First-principles data

Compound & Symmetry & System & Functional & Remark & Result \\
\hline
amorphous InGaZnO4 with 6.9 OH/nm² & - & band of the bend of OH bonded to Ga (mixed with the bend of OH bonded to two Zn; one mode per cell) at the reacting site before the step O-H* + O-SiH2(NEt2)* → (O)2SiH2* + HNEt2 (earlier: SiH2(NEt2)2 binds at O-H and loses NEt2 as HNEt2), simulation cell of 1.2 nm² & rev-vdW-DF2 & such values missed their lab check in r2SCAN+rVV10; one small patch, and a learned potential made the glass & harmonic frequency 829 cm^-1 \\
wurtzite gallium mononitride & P63mc, #186 & nearest-neighbor In_Ga–Si_Ga pair, charge +1, C1 symmetry, local vibrational mode: the 7th highest of 7, in a phonon gap & DFT-r2SCAN & its lab check passed, but had no case like this & harmonic vibrational frequency 394 cm^-1; harmonic frequency with the defect's ²⁸Si replaced by ³⁰Si 388 cm^-1; harmonic LVM frequency for ¹⁵N instead of ¹⁴N at one nitrogen located 1.79 Å from the defect silicon 392 cm^-1 \\
bixbyite In2O3 & Ia-3 & N on O's site next to Zr on In's site, charge 0, C1 symmetry, local vibrational mode: the only one & PBEsol at r2SCAN's lattice & its lab check passed, but had no case like this & harmonic vibrational frequency 686 cm^-1 \\
β-Si3N4(0001) with 6.0 NH2 and 6.0 NH per nm² & - & band of the antisymmetric N-H stretch of weakly hydrogen-bonded NH2 bonded to Si (one mode per cell) at the reacting site after the step N-H* + N-HfCl3* → (N)2HfCl2* + HCl (earlier: HfCl4 binds at N-H and loses Cl as HCl), 1.5 nm² cell & r2SCAN+rVV10 & such values missed their lab check in r2SCAN+rVV10; the product may have lower forms & harmonic frequency 3639 cm^-1; harmonic wavenumber ν̃ of the deuterated analogue (D instead of H) 2681 cm^-1 \\
Ir(111) with no preadsorbed species & - & band of the antisymmetric C-H stretch of CH3 bonded to Ga (4 modes per cell) at the reacting site after the step GaMe3 → GaMe2* + Me*, simulation cell of 1.0 nm² & r2SCAN+rVV10 & such values missed their lab check in r2SCAN+rVV10; the product may have lower forms & intensity-weighted centroid of the harmonic frequencies 3113 cm^-1; anharmonic wavenumber ν̃_anh (Morse approximation) 2982 cm^-1; harmonic wavenumber ν̃ of the deuterated analogue (D instead of H) 2305 cm^-1 \\
alpha-cristobalite SiO2 (101) surface carrying 4.9 × 10¹⁴ single silanols/cm² & - & band of the O-H stretch of hydrogen-bonded OH2 bonded to Mg (one mode per cell) at the reacting site before the step Mg-O-H* + HfCl4 → Mg-O-HfCl3* + HCl (earlier: MgCp2 binds at O-H and loses Cp as CpH, then H2O replaces the grafted group's Cp with OH, releasing CpH), simulation cell of 1.6 nm² & r2SCAN+rVV10 & such values missed their lab check in r2SCAN+rVV10; other bonds also changed, which the equation doesn't show & harmonic frequency 3255 cm^-1; harmonic wavenumber ν̃ of the deuterated analogue (D instead of H) 2368 cm^-1 \\
C & Fd-3m & interstitial C next to interstitial C, charge -1, C1 symmetry, local vibrational mode: the 4th highest of 9 found about its light atoms & DFT-r2SCAN & - & harmonic vibrational frequency 1719 cm^-1; harmonic vibrational frequency with carbon-13 substituted for both of the defect's carbon-12 atoms 1688 cm^-1 \\
4H-carborundum & - & nearest-neighbor B_Si–Be_Si pair, 4H polytype, charge -1, C1 symmetry, local vibrational mode: the 2nd highest of 3, mostly of atoms other than the defect's B and Be, in a phonon gap & DFT-r2SCAN & its lab check passed, but had no case like this & harmonic vibrational frequency 713 cm^-1; ω_harm (defect B: ¹¹B → ¹⁰B) 714 cm^-1 \\